Q: What does rev-vdW-DF2 give for H2 adsorbed on bare θ-TaN(0001), ending in Ta (coverage 1.12 per nm², reacted: split into 2 × H (on Ta), 1 H-H bond opened) (remark: the surface is metastable, as it has a lower form)?
A: The minimum H-Ta distance between adsorbate H and surface Ta is 2.00 angstrom.

Task: estimate the HSE06 on r2SCAN+rVV10 geometries result for a (Sc_Al)₂ complex at the 180° domain wall lying in the (10-10) plane of wurtzite AlN (IDB* (zigzag) domain wall, defect charge 0, positions (0.333, 0.667, 0) and (-0.333, 0.333, 0.5) in units of the non-polar parent lattice vectors, 93 Å² of wall per defect) (remark: not checked against measurements).
Answer: E_bind (defect–wall, positive when attractive) 0.050 eV and absolute energy difference between the two domains 0.000 eV

Task: estimate the transition-state theory on HSE06-D3(BJ)//r2SCAN+rVV10 with a CCSD(T) cluster correction result for the reaction Si2H6(g) → Si2H5* + H* (dissociative adsorption) at the two atoms of one dimer (bare Si and bare Si) on otherwise Br-covered Si(001)-2×1 (2.36 nm² cell) (remark: r2SCAN+rVV10 missed its lab check on barriers).
Answer: base-10 logarithm of the rate constant (s⁻¹) at 800 °C, with the adsorbed state as the initial state 11.1 and base-10 logarithm of the rate constant (s⁻¹) at 1000 °C, with the adsorbed state as the initial state 11.3

Task: estimate the HSE06 result for V_O–2H complex in low-density a-InGaZnO4 (4.75 g/cm³) (average over sites) (remark: a learned potential made the glass; not checked against measurements; a larger cell would probably lower r2SCAN's barrier at some sites).
Answer: lowest single-step E_a (2 M–H → H2, q = 0) 1.32 eV and lowest single-step E_a (2 M–H → M–H + O–H, q = 0) 1.38 eV

Q: What does rev-vdW-DF2//r2SCAN+rVV10 give for the reaction C4H10N* → C4H9N + H* at a full inhibitor layer of butylamine (bound by BuNH2 → C4H10N* + ½ H2; 5.9 per nm²) on bare Mo(110) slab (slab cell with a surface area of 1.54 nm²) (remark: r2SCAN+rVV10 missed its lab check on layers' densities and losses)?
A: The E_rxn, adsorbed final state is -0.20 eV, the reaction energy after desorption of the gaseous product is 1.77 eV and the energy of desorption of the volatile product is 1.96 eV.

Task: estimate the B2GP-PLYP-D3(BJ)//ωB97X-D3(BJ) result for gaseous Mo(PF3)3 (name: tris(trifluorophosphine)molybdenum) (remark: not checked against measurements).
Answer: ionisation energy (vertical) 9.07 eV, adiabatic IP 8.35 eV, vertical electron affinity (VEA) 1.59 eV, adiabatic electron affinity E_ea 1.73 eV and vertical detachment energy (VDE) of the anion 2.12 eV

Q: What does HSE06 (partly with r2SCAN force constants) + T-matrix and Boltzmann transport give for In on Al's site in AlSb (F-43m) (neutral) (remark: the same calculation in r2SCAN missed its lab check)?
A: The defect concentration giving Δκ_L/κ_L,0 = −10% at 300 K is 5.8e+18 cm^-3 and the defect concentration giving Δκ_L/κ_L,0 = −50% at 300 K is 9.7e+19 cm^-3.

Task: estimate the harmonic transition-state theory on r2SCAN+rVV10//rev-vdW-DF2 result for the bond-breaking step that turns adsorbed Al(CH3)2Cl into adsorbed Al(CH3)2 plus chlorine adatom on Al/Ni-terminated NiAl(110) (remark: the same calculation in rev-vdW-DF2 missed its lab check on barriers; the saddle has no imaginary mode on a rigid slab).
Answer: lg(k_fwd/s⁻¹) at 200 °C 11.8, lg(k_fwd/s⁻¹) at 300 °C 12.0, lg(k_fwd/s⁻¹) at 400 °C 12.2, log10 of the reverse rate coefficient in s⁻¹ per surface site at 300 °C, for unit coverages of the reacting species 11.5 and log10 of the probability of reaction per surface impingement from the gas at 300 °C 0.0

Task: estimate the LDA result for perovskite SrHfO3 with 1 Hf replaced by Sc and 1 O by F in a supercell of 8 formula units (0 K clamped monodomain response, lowest-energy atomic arrangement found, zero-stress geometry in P1, axes a_pc ≤ b_pc ≤ c_pc) (remark: not checked against measurements).
Answer: large-signal ε_r (E ∥ a, ±1 MV/cm) 27.0, dielectric polarisation induced along a by a 1 MV cm⁻¹ field in the lower-permittivity sense 2.30 μC/cm², energy storage density at 1 MV/cm along the a axis, in the stiffer sense 1.15 J/cm³, induced polarization along the a axis at 1 MV/cm for the softer field polarity 2.31 μC/cm² and energy storage density at 1 MV/cm along the a axis, in the softer sense 1.15 J/cm³

Q: What does PBEsol (partly with r2SCAN force constants) + T-matrix and Boltzmann transport give for Sb on B's site in BN (F-43m) (charge +2, no free-carrier scattering, 1e20 defects/cm³) (remark: the same calculation in r2SCAN missed its lab check on dopants that give free carriers; the defect's scattering is probably a little low; from a small supercell, whose images affect the defect strongly)?
A: The mean inverse phonon lifetime at 3 THz from defect-induced force-constant changes alone is 0.18 ns⁻¹, the mean inverse phonon lifetime at 4 THz from defect-induced force-constant changes alone is 0.62 ns⁻¹, the mean inverse phonon lifetime at 6 THz from defect-induced force-constant changes alone is 4.0 ns⁻¹, the mean inverse phonon lifetime at 8 THz from defect-induced force-constant changes alone is 18 ns⁻¹, the mean inverse phonon lifetime at 12 THz from defect-induced force-constant changes alone is 180 ns⁻¹ and the mean inverse phonon lifetime at 16 THz from defect-induced force-constant changes alone is 120 ns⁻¹.

Task: estimate the r2SCAN-D4/SMD//B3LYP-D4 with 12 explicit outer waters result for the aqueous-phase ligand exchange [Cu(H2O)6]²⁺ + NO3⁻ → [Cu(NO3)(H2O)5]⁺ + H2O (ligand, in any protonation state: nitrate) (remark: the same calculation in ωB97M-V/SMD missed its lab check; the method's mean absolute error on like measurements is 1.9 log units).
Answer: log stability constant (log₁₀ K) at 25 °C 1.8

Q: What does B2GP-PLYP-D3(BJ)//ωB97X-D3(BJ) give for gaseous MoO(NH2)2 (name: diamidooxomolybdenum) (remark: not checked against measurements; a ground state's spin is unsure)?
A: The ionisation energy (vertical) is 6.90 eV, the adiabatic IP is 6.90 eV, the vertical electron affinity (VEA) is 0.02 eV and the adiabatic electron affinity E_ea is 0.87 eV.

Q: What does HSE06 ΔSCF on r2SCAN geometries give for a Zn atom (neighbours O at 1.94, 1.98 and 2.12 Å; H at 1.66 Å; nearest metal Zn at 2.89 Å; 1.66 Å from the defect) at an O vacancy holding one H (charge +1; as H on metal; the missing O was bonded to 1 Ga and 2 Zn; nearest metals Zn at 1.7 Å, Zn at 1.8 Å, Ga at 2.6 Å, Zn at 3.1 Å and Ga at 3.2 Å) in amorphous In-Ga-Zn oxide (In:Ga:Zn = 1:1:2) (remark: not checked against measurements; a learned potential made the glass; without the cell's charged background, about 0.2 eV higher per unit of positive charge)?
A: The Zn 2p core-level shift (CLS) from the mean Zn binding energy in the pristine film is 0.17 eV.

Q: What does TASK give for near-interfacial V_O defect containing 2 added H atoms, a-Al2O3 on a-InGa3Zn2O8 (within non-crystalline InGa3Zn2O8, 2.6 Å from interface no. 1) (remark: one site in one model; a metastable level in HSE06; the glass itself may hold the carrier; the passivant doesn't stay bonded at the defect; includes a wider rearrangement of the stack; an unsure charge correction; its depth differs with its charge; the same calculation in HSE06 missed its lab check)?
A: The (+4/+3) charge transition level above the a-InGa3Zn2O8 VBM is 2.40 eV.

Q: What does ωB97M-V//r2SCAN+rVV10 give for the reaction Zr* + 4 F* + Si(CH3)3(OCH3)(g) → Zr vacancy + ZrF3(OCH3)(g) + SiF(CH3)3(g) at a top Zr atom (originally bonded to 6 F) on β-ZrF4(-111) (1.80 nm² cell) (remark: r2SCAN+rVV10 missed its lab check on which materials etch)?
A: The overall reaction energy, normalized per atom removed is 2.58 eV.

Q: What does RPBE on rescaled rev-vdW-DF2 geometries give for a single S-for-Pd substitution in the uppermost atomic plane of Pd(100) (S shifts off the site during geometry optimization) (remark: the same calculation in rev-vdW-DF2 missed its lab check on pure metals)?
A: The E_f(S_Pd) referenced to H2S(g) − H2(g) and solid Pd is -1.04 eV and the E_seg (vs. equivalent site 3.9 Å deep, negative when this site is preferred) is -1.48 eV.

Task: estimate the r2SCAN-D4//PBE0-D3(BJ) result for the gas-phase reaction Mn(thd)2 → Mn(thd) + thd (thd: 2,2,6,6-tetramethyl-3,5-heptanedionato) (remark: not checked against measurements).
Answer: ΔH_diss(298 K) of the bond 435.8 kJ/mol

Task: estimate the r2SCAN+rVV10 result for the etch reaction LaF3(s) + en(g) → LaF3(en)(g) (en = ethylenediamine) of solid LaF3 (P-3c1).
Answer: overall reaction energy, normalized per atom removed 2.99 eV

Task: estimate the transition-state theory on HSE06-D3(BJ)//r2SCAN+rVV10 result for MoO2Cl2 adsorbed on hydroxylated monoclinic HfO2(-111) surface with 2.3 terminal and 2.3 bridging OH groups per nm² (at a gas pressure of 10 Pa, in a 1.31 nm² simulation cell) (remark: not checked against measurements).
Answer: log10 of the equilibrium fractional coverage of the molecular (non-dissociated) precursor state at 250 °C, ignoring its reactions 0.0

Task: estimate the ωB97M-V/C-PCM//B3LYP-D4 result for the aqueous cleavage of the In-O bond of In(OH)2(H2O)-OZn(OH)(H2O)2 (a cluster model of an oxide of In, Ga, Zn or Sn, such as IGZO or ITO) by OH⁻ (3 further explicit waters, etchant at 1 mol/L, hydrolysis) (remark: this method missed its lab check; the metal has fewer neighbors than in many solids, so may react far more easily than its film; the metal may hold too few waters; ωB97M-V's barriers on metals are below measured ones; forms with a further bridge, which can be much lower, were left out).
Answer: Gibbs energy of activation at 25 °C taken as the largest increase from the reactants or any preceding minimum 44.2 kJ/mol and common logarithm of the transition-state theory (TST) rate per bond per second in 1 molar etchant at 25 °C 5.0

Task: estimate the ωB97M-V//r2SCAN+rVV10 result for BCl3 on unpassivated GaN(10-10) (coverage 1.01 per nm², reacted: split into BCl2 (on N) and Cl (on Ga), 1 B-Cl bond opened) (remark: not checked against measurements; other products may be lower).
Answer: reactive adsorption energy E_ads vs. gas-phase adsorbate (more negative = stronger binding) -3.43 eV

Q: What does PBEsol + Landauer transport give for Ni on the Al site at the Σ3 (112)[1-10] symmetric tilt grain boundary of CsCl-type RuAl (solute coverage 4.59 atoms/nm²) (remark: the same calculation in r2SCAN missed its lab check on pure metals' clean boundaries; a lower, rearranged form isn't counted; the solute changed the boundary's structure; may not be converged)?
A: The Δγ_GB (specific resistance change from the clean GB) is 0.565 fΩ m², the area-normalized resistance is 1.19 fΩ m², the average reflection probability R is 61.9 % and the ballistic Landauer conductance per unit area is 0.5215 ×10¹⁵ S/m².

Q: What does HSE06 give for F on O's site in amorphous Ga-Zn oxide (Ga:Zn = 5:1) (at an O site originally bonded to Ga at 1.85 Å, Ga at 1.86 Å, Ga at 1.96 Å) (remark: a learned potential made the glass; not checked against measurements; one site in one model; may include the glass's own relaxation)?
A: The (+1/−1) thermodynamic transition level below the conduction band edge is -0.16 eV.

Task: estimate the RPBE + Boltzmann transport result for tetragonal Ge2 Ni2 Y1 (I4/mmm) (remark: the same calculation in r2SCAN missed its lab check).
Answer: electron mean free path in the a direction at 295 K, as the ρλ product over the electron-phonon resistivity 3.96 nm, electron mean free path in the c direction at 295 K, as the ρλ product over the electron-phonon resistivity 5.60 nm, current-weighted electron mean free path along the a axis at 295 K 5.15 nm and current-weighted electron MFP along c at 295 K 6.32 nm